Computed values

Calculations on a neutral In vacancy (site 3 of 6) in In8TeSeS6 (space group Cm) (32-atom cell, from the pure elements) with PBE yield a defect formation energy of 3.11 eV.
Calculations on a neutral P vacancy defect in rock-salt SnP (32-site supercell, μ_P at the P-rich limit) with optB86b-vdW (remark: doubtful: it includes the strain energy of another functional's geometry) yield a defect formation energy of 1.00 eV.